LiF (F-43m), at 6 GPa / LAK / calculated Eg^dir 8.975 eV; vs measured: LiF (Fm-3m) at ambient pressure: band gap 14.2 eV (single crystal, direct)
In4PAs3 (R3m) / LAK / calculated Eg^dir 0.783 eV
triclinic YIn2Ga9N12 (P1), biaxial ε∥ = +3%, (010) plane / r²SCAN+rVV10 / calculated Eg^dir 1.162 eV
trigonal K2As2SnS6 (P-3), uniaxial [11-20] strain of +0.75% / HSE03 / calculated Eg^dir 2.277 eV